Computed values

H3Si-NH2 bond activation by insertion of SiH2 by MP2 (Psi4, basis: jun-cc-pV(Q+d)Z) => reaction energy -229.06 kJ/mol
H3Si-SiH3 bond activation by insertion of GeH2 by MP2 (PySCF, basis: jun-cc-pV(Q+d)Z) => reaction energy -194.94 kJ/mol
the insertion of AlCl into H3Si-SiH2OH by MP2 (PySCF) => reaction energy -62.32 kJ/mol
insertion reaction SiH2 + Cl2HSi–Cl → Cl2HSi–SiH2–Cl by CCSD(T) (Psi4, basis: cc-pV(T+d)Z) => reaction energy -203.36 kJ/mol
H3Si-OH bond activation by insertion of Si(NH2)(SiH3) by MP2 (PySCF) => reaction energy -168.18 kJ/mol
the insertion of SiH(NH2) into H3C-SiH3 by MP2 (Psi4) => reaction energy -153.08 kJ/mol
the insertion of Ga(CH3) into H3Si-Br by CCSD(T) (Psi4, basis: cc-pV(T+d)Z) => reaction energy -123.68 kJ/mol
H3Si-PH2 bond activation by insertion of SiH(NH2) by MP2 (PySCF) => reaction energy -158.19 kJ/mol
H3Si-OH bond activation by insertion of AlCl by CCSD(T) (PySCF, basis: cc-pV(T+d)Z) => reaction energy -117.52 kJ/mol
the insertion of Al(OH) into H3Si-SiH2Cl by CCSD(T) (PySCF, basis: cc-pV(T+d)Z) => reaction energy -64.74 kJ/mol
H3Si-SiH2CH3 bond activation by insertion of BF by ωB97M-V (PySCF, def2-TZVPD) => reaction energy -139.81 kJ/mol
H3Si-PH2 bond activation by insertion of Al(CH3) by MP2 (Psi4, basis: jun-cc-pV(Q+d)Z) => reaction energy -148.47 kJ/mol